Compound & Space group & Theory & Atomic volume [Å^3/atom] \\
\hline
V$_2$Er$_3$C$_6$ & P6$_3$/m, No. 176 & DFT-PBE & 13.3 \\
InAl & P4/mmm, No. 123 & DFT-PBE & 22.2 \\
Zn$_2$SSe & P3m1, No. 156 & Stillinger-Weber (force field) & 21.4 \\
NbTa$_3$S$_{10}$ & P4mm, No. 99 & DFT-PBE & 34.4 \\